Calculated properties

clean (0001) surface of ruthenium, I atom (bonded to Ti, and to Ru of the surface; one of 2 alike) of intact adsorbed TiI4, adsorbed at an areal density of 0.99/nm² | r²SCAN+rVV10 (remark: partly dissociated, with a bond stretched by over 18%; at best metastable, as a reacted form is lower) | interatomic distance between bonded I and Ti atoms 2.80 Å | I–Ru bond length to the surface 2.74 Å | height above the topmost non-hydrogen atom of the adsorbate-free surface 2.8 Å